DFT results

We ran r2SCAN meta-GGA on Ba8Bi5Te (space group I-4, no. 82) and found that its a-axis lattice constant is 10.66 Å and its c-axis lattice parameter is 10.65 Å.

We ran DFT (PBEsol) on In at the Ti position in TiSnS2Se2 (space group Imm2, no. 44) (substitution level 1/6) and found that its ΔE_sub is 2.71 eV.